Simulation summary

crystal  space group  method  density of states within about 0.4 eV of the Fermi level [states/eV per atom]
Hf10PdPt  C2/m, #12  DFT-HSE06  0.841